Computed values

[HSE06] PbGeSi in P-3m1, -2.4% biaxial strain in the (0001) plane: calculated energy gap = 0.00 eV
[rVV10] ordered AlP₀.₈As₀.₂ in R3̄m: DOS within ~0.2 eV of E_F = 0.321 states/eV per atom